Calculated properties

PdNi2Al3 (P4/mmm), (101) surface, 11.1 Å film
functional: r2SCAN+rVV10
surface formation energy: 2.4 J m-2

GeO2(010) (Cc), 4.5 Å slab
functional: r2SCAN
average distance from each atom to its closest neighbor: 1.743 angstrom
height difference between the highest and lowest nuclei in the film: 2.554 angstrom
closest atom–atom distance: 1.714 angstrom

Zr2V2CuAg3Ga8 (Fmm2)
functional: r2SCAN
crystallographic density Dx: 7.715 g/cm^3
average distance from each atom to its closest neighbor: 2.715 angstrom
cell parameter a: 7.678 angstrom
cell parameter along the b axis: 7.709 angstrom
unit cell dimension c: 17.88 angstrom
Cu–neighbour distance averaged over the 12 closest atoms: 2.822 angstrom

Y8P3Se4S (R-3m), Sc substituting for Y (next to 2 P, 1 S and 3 Se), 1 in 16
functional: r2SCAN
N(E) within ~0.4 eV of EF: 0.343 states/eV per atom

ZrInTe(100) (I4/mmm), 4.0 Å slab
functional: r2SCAN
surface formation energy: 0.8 J m-2

HfSTe (P21/m), N substituting for S, 1 in 8
functional: HSE06+D3(BJ)
remark: doubtful: it includes the strain energy of another functional's geometry
substitution energy E_sub: 0.9 eV

Hf3NiGe2 (Pnma), (100) surface, 15.9 Å film
functional: HSE06
work function φ: 4.2 eV

Pd5Ni(101) (P4/mmm), 5.3 Å slab
functional: WC
work function φ: 4.9 eV

cubic CaSiO3 perovskite, antimony incorporated on the calcium sublattice, 1/8 substitution
functional: HSE06
remark: doubtful: it includes the strain energy of another functional's geometry
substitution energy E_sub: 9.5 eV

Fe2Co3, film with its surfaces parallel to the (0001) planes, film thickness ~10 Å, {111}-oriented with respect to the parent cubic axes
functional: r2SCAN
remark: not the ground state
magnetization M: 2.2 μ_B/atom

SrRuP (P4/nmm), neutral Ru interstitial, 24-atom cell, from the pure elements
functional: MACE-MPA-0 (machine-learned potential)
formation enthalpy: 1.4 eV

Bi4SeTe5 (Imm2)
functional: SevenNet-0 (machine-learned potential)
E_f: -0.1 eV atom⁻¹

In2AlBSb4 (P1)
functional: HISS
N(E) within ~0.4 eV of EF: 0.025 states/eV per atom

Zn8S2TeSe5 (Pm)
functional: LC-ωPBE
E_onset (α = 10 μm⁻¹): 7.686 eV
power reflection coefficient at 589 nm: 11.81 %
RI at 589 nm: 2.047
imaginary part of the refractive index at 589 nm: 0.000
RI at 193 nm: 2.374
imaginary part of the refractive index at 193 nm: 0.000

Cs2ThH2S4 (P-1)
functional: r2SCAN
volume per atom: 29 Å^3/atom

Zn3Mo2O9 (P2_1/m), phosphorus incorporated on the oxygen sublattice (site 5 of 7), 1/36 substitution
functional: r2SCAN+D3(BJ)
total spin moment ms of the cell: 1 Bohr magnetons
highest spin magnetic moment among all atomic sites: 0.427 Bohr magnetons